First-principles data

heavily Cl-doped In2O3 (Ia-3) with 1.04% substitution on the O sublattice (4.8×10²⁰ cm⁻³), regularly spaced neutral dopants, constrained to the pristine r2SCAN cell, no SO coupling | TASK on r²SCAN geometries (remark: not checked against measurements) | impurity scattering potential for electrons (rms matrix element times cell volume) at q = 0.54 Å⁻¹ and 0.99 eV from the conduction band edge 26 eV Å³
cadmium-doped P6₃mc ZnO with 1.39% substitution on the zinc sublattice (5.9×10²⁰ dopant atoms/cm³), regularly spaced neutral dopants, constrained to the pristine r2SCAN cell, no SO coupling | TASK on r²SCAN geometries (remark: not checked against measurements) | impurity scattering potential for electrons (rms matrix element times cell volume) at q = 0.40 Å⁻¹ and 0.54 eV from the conduction band edge 51 eV Å³